DFT results

Compound & Space group & Case & Theory & Result \\
\hline
Ru2CoNiSi8 & P2/m & - & DFT (PBE) & lattice parameter a 6.604 angstrom; lattice constant b 3.829 angstrom; unit-cell edge length c 7.043 angstrom; density ρ 5.340 g/cm3; avg. NN distance r$_{NN}$ 2.337 angstrom; ∠(a, c) of the conventional cell 108.1 deg \\
Mg1 Na1 P1 & P6$_{3}$mc & - & DFT (LDA) & lattice parameter a 4.245 angstrom; unit-cell edge length c 9.028 angstrom; density ρ 1.845 g/cm3; avg. NN distance r$_{NN}$ 2.610 angstrom; shortest center-to-vertex distance in the Mg coordination polyhedron 2.481 angstrom; d$_{max}$ from Mg to its first coordination shell 2.481 angstrom \\
TaMoS2Se2 & P3m1 & +3% biaxial strain in the (0001) plane & PBE+D3(BJ) & lattice parameter a 3.385 angstrom; unit-cell edge length c 24.50 angstrom; density ρ 6.816 g/cm3; avg. NN distance r$_{NN}$ 2.512 angstrom; shortest center-to-vertex distance in the S coordination polyhedron 2.448 angstrom; d$_{max}$ from S to its first coordination shell 2.470 angstrom \\
Ba2TiVS6 & P-3m1 & +2% biaxial strain in the (0001) plane & DFT (PBE) & lattice parameter a 6.923 angstrom; unit-cell edge length c 5.624 angstrom; density ρ 4.025 g/cm3; avg. NN distance r$_{NN}$ 2.597 angstrom; shortest center-to-vertex distance in the Ba coordination polyhedron 3.408 angstrom; d$_{max}$ from Ba to its first coordination shell 3.538 angstrom \\